According to LDA, Ga2AlN3 (Cm) (Cm order with 50% unlike pairs) has an energy difference ΔE with respect to the Cm arrangement having 44% dissimilar-atom pairs of -2.579 meV/atom.
According to LDA, In4Se5S3 (Cm) (Cm order with 52% unlike pairs) (remark: doubtful: it includes the strain energy of another functional's geometry) has an energy difference ΔE with respect to the Cm arrangement having 44% dissimilar-atom pairs of -3.342 meV/atom.